First-principles data

Task: estimate the RPBE//rev-vdW-DF2 result for MoO₂Cl₂ adsorbed on NH-precovered Mo(110) with 7.1 NH per nm² (periodic surface cell of 1.12 square nanometres) (remark: the same calculation in rev-vdW-DF2 missed its lab check on clean surfaces; the layer rearranges into a higher form than its reference, and a lower one may exist; an adsorbed state may be short-lived; it may split as it lands; the layer has a lower arrangement that the search missed; the search may have missed a lower arrangement of the layer).
Answer: adsorption energy (negative if bound) -2.10 eV and change in adsorption energy from the clean surface (positive if weaker) 0.78 eV

Q: What does rev-vdW-DF2//r²SCAN+rVV10 give for AlCl₃ adsorbed on bare hexagonal La₂O₃(0001) (molecular adsorption, coverage 0.83 nm⁻²) (remark: not checked against measurements; counts from the monomer, though the vapour can be largely dimers)?
A: The adsorption energy (negative if bound) is -3.17 eV.

Q: What does vdW-DF2 give for phenol adsorbed on bare Ir(111) (molecular adsorption, coverage 0.98 nm⁻²) (remark: the same calculation in r2SCAN+rVV10 missed its lab check)?
A: The adsorption energy (negative if bound) is -0.29 eV.

Task: estimate the r²SCAN+rVV10 result for dicobalt hexacarbonyl tert-butylacetylene adsorbed on Si(100)-(2×1), with one OH and one H on each dimer, and every OH on the same side of the row (molecular adsorption, coverage 0.42 nm⁻²) (remark: not checked against measurements).
Answer: adsorption energy (negative if bound) -0.77 eV

Task: estimate the optB88-vdW//rev-vdW-DF2 result for Hhfac adsorbed on Ru(0001) (Hhfac: hexafluoroacetylacetone (enol)) (remark: the same calculation in rev-vdW-DF2 missed its lab check).
Answer: adsorption energy (negative if bound) -2.29 eV and formation energy (against H2O(g), CH4(g), HF(g) and H2(g)) 7.25 eV

Q: What does HSE06-D3//r²SCAN+rVV10 give for SiH(NMe2)3 adsorbed on amorphous SiO2 with 4.1 OH per nm² (coverage 0.69 per nm², intact) (remark: the same calculation in r2SCAN+rVV10 missed its lab check; one small patch, and a learned potential made the glass; the surface is metastable, as it has a lower form)?
A: The adsorption energy (negative if bound) is -1.34 eV.

Task: estimate the HSE06-D3//r²SCAN+rVV10 result for AlMe2Cl adsorbed on InP(100)-(2×2), ending in P dimers with one H each (coverage 0.72 per nm², intact) (remark: not checked against measurements; counts from the monomer, though the vapour can be largely dimers; at best metastable, as a reacted form is lower in r2SCAN+rVV10).
Answer: adsorption energy (negative if bound) -1.61 eV

Task: estimate the RPBE//rev-vdW-DF2 result for HN(CH₃)₂ adsorbed on the Al/Rh-terminated RhAl(110) surface (remark: the same calculation in rev-vdW-DF2 missed its lab check).
Answer: adsorption energy (negative if bound) -0.36 eV and formation energy (against CH4(g), NH3(g) and H2(g)) 1.83 eV

Q: What does r²SCAN+rVV10 give for benzene adsorbed on bare β-Mo2N(001) (molecular adsorption, coverage 0.69 nm⁻²) (remark: this method missed its lab check; the surface is metastable, as it has a lower form)?
A: The adsorption energy (negative if bound) is -2.72 eV.

Task: estimate the rev-vdW-DF2//r²SCAN+rVV10 result for ZnEt2 adsorbed on bare monoclinic HfO2(-111) (coverage 0.76 per nm², intact) (remark: not checked against measurements).
Answer: adsorption energy (negative if bound) -1.08 eV

Task: estimate the HSE06-D3//r²SCAN+rVV10 result for adsorbed HfF₄ on a bare monoclinic WO₃ (001) surface (molecular adsorption, coverage 0.92 nm⁻²) (remark: not checked against measurements; partly dissociated, with a bond stretched by over 18%).
Answer: adsorption energy (negative if bound) -1.10 eV

Task: estimate the r²SCAN+rVV10 result for Zr(NEtMe)4 adsorbed on bare Co(0001) (coverage 0.68 per nm², intact) (remark: this method missed its lab check).
Answer: adsorption energy (negative if bound) -2.60 eV

Task: estimate the rev-vdW-DF2 result for HN(CH3)2 adsorbed on Si-terminated Mo3Si(110) (remark: this method missed its lab check).
Answer: adsorption energy (negative if bound) -1.23 eV and formation energy (against CH4(g), NH3(g) and H2(g)) 0.67 eV

Task: estimate the r²SCAN+rVV10 result for aniline adsorbed on Ge(100)-(2×1), with one H on each dimer atom (molecular adsorption, coverage 0.78 nm⁻²) (remark: not checked against measurements).
Answer: adsorption energy (negative if bound) -0.39 eV

Task: estimate the rev-vdW-DF2//r²SCAN+rVV10 result for atomic O adsorbed on bare NiO(100) (coverage 0.73 per nm²) (remark: not checked against measurements; no Hubbard U).
Answer: adsorption energy (negative if bound) -3.10 eV and adsorption energy (against half a free O2 molecule) -0.02 eV

Task: estimate the RPBE//rev-vdW-DF2 result for CH₃C(CH₃)O adsorbed on the Si/Ti-terminated Ti₅Si₃(0001) surface (remark: the same calculation in rev-vdW-DF2 missed its lab check; its magnetic state may differ from rev-vdW-DF2's; the program warned about an electronic state).
Answer: adsorption energy (negative if bound) -1.50 eV and formation energy (against CH4(g), H2O(g) and H2(g)) 1.68 eV

Task: estimate the RPBE-D3//r²SCAN+rVV10 result for HCl on F-passivated α-Al₂O₃(0001) with 5.1 terminal and 5.1 bridging F per nm² (molecular adsorption, coverage 0.73 nm⁻²) (remark: not checked against measurements).
Answer: adsorption energy (negative if bound) -0.21 eV

Task: estimate the r²SCAN+rVV10 result for adsorbed NF₃ on a bare monoclinic ZrO₂ (1̄11) surface (molecular adsorption, coverage 0.75 nm⁻²) (remark: not checked against measurements; at best metastable, as a reacted form is lower in r2SCAN+rVV10).
Answer: adsorption energy (negative if bound) -0.48 eV

Task: estimate the RPBE//rev-vdW-DF2 result for CO adsorbed on the Rh(111) surface precovered with 7.9 × 10^14 O atoms/cm² (periodic surface cell of 1.01 square nanometres) (remark: the same calculation in rev-vdW-DF2 missed its lab check on clean surfaces; the layer rearranges into a higher form than its reference, and a lower one may exist; the search may have missed a lower arrangement of the layer).
Answer: adsorption energy (negative if bound) -0.90 eV and change in adsorption energy from the clean surface (positive if weaker) 0.69 eV

Q: What does rev-vdW-DF2 give for SiH₃I* on Si-terminated NiSi₂(111) (remark: this method missed its lab check)?
A: The adsorption energy (negative if bound) is -0.39 eV and the formation energy (against SiH4(g), HI(g) and H2(g)) is -1.04 eV.

Task: estimate the rev-vdW-DF2 result for iPrOH adsorbed on TiN(111), with a full layer of NH in the places of the next N (molecular adsorption, coverage 1.08 nm⁻²) (remark: not checked against measurements; an idealized termination).
Answer: adsorption energy (negative if bound) -0.44 eV

Task: estimate the optB88-vdW result for O2 adsorbed on bare C54-TiSi2(001) (coverage 0.64 per nm², intact) (remark: not checked against measurements; the thin slab distorts; the surface is metastable, as it has a lower form; at best metastable, as a reacted form is lower in r2SCAN+rVV10).
Answer: adsorption energy (negative if bound) -3.67 eV

Q: What does HSE06-D3//r²SCAN+rVV10 give for CO adsorbed on Si0.5Ge0.5(100), with OH on each dimer's Si and H on its Ge, on alternate sides of the row (coverage 0.82 per nm², intact) (remark: not checked against measurements; one random arrangement of the alloy; at best metastable, as a reacted form is lower in r2SCAN+rVV10)?
A: The adsorption energy (negative if bound) is -0.25 eV.

Q: What does r²SCAN+rVV10//rev-vdW-DF2 give for Al(CH3CH(CH2)CH3)2(EtCp) adsorbed on Al/Ir-terminated IrAl(110) (remark: the same calculation in rev-vdW-DF2 missed its lab check)?
A: The adsorption energy (negative if bound) is -3.97 eV and the formation energy (against Al(s), CH4(g) and H2(g)) is 9.58 eV.

Task: estimate the vdW-DF2 result for AlMe2Cl adsorbed on bare NiSi(010), in the setting Pnma, whose b is the shortest axis (molecular adsorption, coverage 0.89 nm⁻²) (remark: not checked against measurements; the thin slab distorts; counts from the monomer, though the vapour can be largely dimers; the surface is metastable, as it has a lower form; at best metastable, as a reacted form is lower in r2SCAN+rVV10).
Answer: adsorption energy (negative if bound) -0.64 eV

Task: estimate the RPBE-D3//r²SCAN+rVV10 result for SiMe3F adsorbed on bare anatase TiO2(101) (molecular adsorption, coverage 0.86 nm⁻²) (remark: not checked against measurements; at best metastable, as a reacted form is lower in r2SCAN+rVV10).
Answer: adsorption energy (negative if bound) -0.76 eV

Q: What does RPBE-D3//r²SCAN+rVV10 give for EtI adsorbed on β-Si3N4(0001) with 6.0 F and 6.0 NH per nm² (molecular adsorption, coverage 0.67 nm⁻²) (remark: not checked against measurements)?
A: The adsorption energy (negative if bound) is -0.43 eV.

Task: estimate the rev-vdW-DF2 result for octafluorocyclobutane adsorbed on bare W(110) (coverage 0.88 per nm², intact) (remark: the same calculation in r2SCAN+rVV10 missed its lab check).
Answer: adsorption energy (negative if bound) -0.28 eV

Task: estimate the RPBE-D3//r²SCAN+rVV10 result for In(NMe2)3 adsorbed on amorphous InGaZnO4 with 6.9 OH per nm² (coverage 0.86 per nm², intact) (remark: not checked against measurements; one small patch, and a learned potential made the glass; counts from the monomer, though the vapour can be largely dimers; the surface is metastable, as it has a lower form).
Answer: adsorption energy (negative if bound) -2.70 eV

Q: What does RPBE//rev-vdW-DF2 give for WBr₄ on tetragonal WSi₂(112) with Si termination (remark: the same calculation in rev-vdW-DF2 missed its lab check; the surface itself rearranges)?
A: The adsorption energy (negative if bound) is -1.50 eV and the formation energy (against W(s), HBr(g) and H2(g)) is -1.81 eV.

Task: estimate the RPBE-D3//r²SCAN+rVV10 result for SiH2Cl2 adsorbed on bare bixbyite In2O3(111) (coverage 0.56 per nm², intact) (remark: not checked against measurements; at best metastable, as a reacted form is lower in r2SCAN+rVV10).
Answer: adsorption energy (negative if bound) -0.55 eV

Task: estimate the RPBE-D3//r²SCAN+rVV10 result for InEt3 adsorbed on hydroxylated wurtzite ZnO(10-10), with 3.0 terminal OH, 3.0 bridging OH and 3.0 H2O per nm² (molecular adsorption, coverage 0.75 nm⁻²) (remark: not checked against measurements).
Answer: adsorption energy (negative if bound) -1.08 eV